Simulation summary

| Crystal | Space group | Case | Functional | Theoretical band gap [eV] |
|---|---|---|---|---|
| Sn5SiC4 | Cm | at 16 GPa | r²SCAN | 0.00 |
| Ga4NP2As | Pmm2 | on the lattice of Al4NP2As | r2SCAN+SOC | 0.65 |